DFT results

r2SCAN meta-GGA run on B20 NiSi, uniaxial strain ∥ [001]: +2.4%, transverse dimensions constant finished: density of electronic states g(E) within roughly 0.2 eV on either side of the Fermi level = 0.316 states/eV per atom, energy relative to the unstrained structure = 4.885 meV/atom, σ_uniaxial (tensile > 0) = 5.524 GPa
GGA-PBEsol run on Ga3SbTe2 [P-3m1] finished: density of electronic states g(E) within roughly 0.2 eV on either side of the Fermi level = 0.367 states/eV per atom, direction-averaged Drude plasma frequency = 6.832 eV, bare in-plane plasma frequency ωp,ab = 6.771 eV, intraband plasma frequency ωp (E ∥ c) = 6.953 eV, direction-averaged ρλ = 12.53 10⁻¹⁶ Ω m², product of resistivity and electron mean free path in the ab plane = 12.24 10⁻¹⁶ Ω m²